{"compound": "KTlTeO3", "space_group": "P-3", "method": "r2SCAN", "r2SCAN band gap without spin-orbit coupling [eV]": 2.79}
{"compound": "Sr3MoO6", "space_group": "R-3", "method": "r2SCAN", "r2SCAN band gap without spin-orbit coupling [eV]": 2.91}
{"compound": "Ba2PaSb3", "space_group": "C2/m", "method": "r2SCAN", "r2SCAN band gap without spin-orbit coupling [eV]": 0.85}
{"compound": "K2TlGa3F12", "space_group": "R-3m", "method": "r2SCAN", "r2SCAN band gap without spin-orbit coupling [eV]": 5.02}
{"compound": "ordered Sr0.75Ca0.25Br1.5Cl0.5", "space_group": "C2/m", "method": "r2SCAN", "r2SCAN band gap without spin-orbit coupling [eV]": 5.28}
{"compound": "albite (NaAlSi3O8)", "method": "r2SCAN", "r2SCAN band gap without spin-orbit coupling [eV]": 5.73}
{"compound": "C13H23ClO", "space_group": "P2_1", "method": "r2SCAN", "r2SCAN band gap without spin-orbit coupling [eV]": 5.04}
{"compound": "Sr3OS2", "space_group": "P-3m1", "method": "r2SCAN", "r2SCAN band gap without spin-orbit coupling [eV]": 2.86}
{"compound": "NaPaS3", "space_group": "R-3", "method": "r2SCAN", "r2SCAN band gap without spin-orbit coupling [eV]": 2.27}
{"compound": "La(SeO4)F", "space_group": "C2/m", "method": "r2SCAN", "r2SCAN band gap without spin-orbit coupling [eV]": 5.03}
{"compound": "C15H12N2OS", "space_group": "P-1", "method": "r2SCAN", "r2SCAN band gap without spin-orbit coupling [eV]": 1.79}
{"compound": "KMgCl3·6H2O", "space_group": "C2/c", "method": "r2SCAN", "r2SCAN band gap without spin-orbit coupling [eV]": 5.93}
{"compound": "Ba3Se2S", "space_group": "Immm", "method": "r2SCAN", "r2SCAN band gap without spin-orbit coupling [eV]": 2.39}
{"compound": "Ba2MgS3", "space_group": "Pnma", "method": "r2SCAN", "r2SCAN band gap without spin-orbit coupling [eV]": 2.63}
{"compound": "BaF2", "space_group": "P63/mmc", "method": "r2SCAN", "r2SCAN band gap without spin-orbit coupling [eV]": 6.65, "observed": "BaF2 (cubic fluorite, Fm-3m): band gap = 11.0 eV"}
{"compound": "TlUO2(HSeO3)(SeO3)", "space_group": "P2_1/c", "method": "r2SCAN", "r2SCAN band gap without spin-orbit coupling [eV]": 2.42}
{"compound": "BaBeBr4", "space_group": "Pnna", "method": "r2SCAN", "r2SCAN band gap without spin-orbit coupling [eV]": 5.08}
{"compound": "Ra3(AsO4)2", "space_group": "R-3m", "method": "r2SCAN", "r2SCAN band gap without spin-orbit coupling [eV]": 4.73}
{"compound": "CaZnSbH", "space_group": "P3m1", "method": "r2SCAN", "r2SCAN band gap without spin-orbit coupling [eV]": 1.35}
{"compound": "C11H6ClMnO4S", "space_group": "P-1", "method": "r2SCAN", "r2SCAN band gap without spin-orbit coupling [eV]": 2.79}
{"compound": "RaMnH9", "space_group": "P63/mmc", "method": "r2SCAN", "r2SCAN band gap without spin-orbit coupling [eV]": 3.62}
{"compound": "Ca5P8", "space_group": "C2/m", "method": "r2SCAN", "r2SCAN band gap without spin-orbit coupling [eV]": 1.41}
{"compound": "RbTl5Cl6", "space_group": "C2/m", "method": "r2SCAN", "r2SCAN band gap without spin-orbit coupling [eV]": 3.12}
{"compound": "RaPb2Br6", "space_group": "P-31m", "method": "r2SCAN", "r2SCAN band gap without spin-orbit coupling [eV]": 3.67}
{"compound": "Zn3(PO4)2", "space_group": "P2_1/c", "method": "r2SCAN", "r2SCAN band gap without spin-orbit coupling [eV]": 3.78}
{"compound": "Na3CaMg3AlF14", "space_group": "R-3m", "method": "r2SCAN", "r2SCAN band gap without spin-orbit coupling [eV]": 7.96}
{"compound": "Rb2Cu2ThSe4", "space_group": "C2/m", "method": "r2SCAN", "r2SCAN band gap without spin-orbit coupling [eV]": 1.05}
{"compound": "K2CaZnP2", "space_group": "Ibam", "method": "r2SCAN", "r2SCAN band gap without spin-orbit coupling [eV]": 1.73}
{"compound": "β-GaN", "method": "r2SCAN", "r2SCAN band gap without spin-orbit coupling [eV]": 2.17, "observed": "band gap = 3.3 eV (zincblende, 0 K, direct)"}
{"compound": "Y3Cu3Sb4", "space_group": "I-43d", "method": "r2SCAN", "r2SCAN band gap without spin-orbit coupling [eV]": 0.44}
{"compound": "C13H12Cl2N4OS", "space_group": "P-1", "method": "r2SCAN", "r2SCAN band gap without spin-orbit coupling [eV]": 2.97}
{"compound": "Pb3CdSe4", "space_group": "R-3m", "method": "r2SCAN", "r2SCAN band gap without spin-orbit coupling [eV]": 0.77}